Calculated properties

Within transition-state theory on HSE06-D3(BJ)//r2SCAN+rVV10, the reaction O-H* + O-AlH2(NEtMe2)* → (O)2AlH(NEtMe2)* + H2 (later ligand exchange; following O-H* + AlH3(NEtMe2) → O-AlH2(NEtMe2)* + H2; the grafted Al is bonded to one O and one OH of the surface) on hydroxylated α-phase Al2O3(0001) at 15.3 bridging OH per nm² (1.37 nm² surface cell) (remark: r2SCAN+rVV10 missed its lab check on barriers) is found to have a log₁₀ k at 100 °C (barrier crossing, k in s⁻¹) of 5.9, a log₁₀ k at 200 °C (barrier crossing, k in s⁻¹) of 7.5, a log₁₀ k at 300 °C (barrier crossing, k in s⁻¹) of 8.4 and a log₁₀ k at 400 °C (barrier crossing, k in s⁻¹) of 9.1. The etch step (*O)3Si(CH3) + HF(g) + HF(g) → (*O)3SiF + CH4(g) + HF(g) (HF replacing CH3, with a second HF as the proton's relay) on α-cristobalite SiO2(101) with 4.9 × 10¹⁴ Si-CH3 cm⁻² (1.63 nm² supercell) was studied in transition-state theory on HSE06-D3(BJ)//r2SCAN+rVV10 with a CCSD(T) cluster correction (remark: r2SCAN+rVV10 missed its lab check on barriers), where its decadic logarithm of the barrier-crossing rate constant in s⁻¹ from the adsorbed state at 25 °C equals -30.1, its decadic logarithm of the barrier-crossing rate constant in s⁻¹ from the adsorbed state at 250 °C equals -12.3 and its decadic logarithm of the barrier-crossing rate constant in s⁻¹ from the adsorbed state at 600 °C equals -2.9.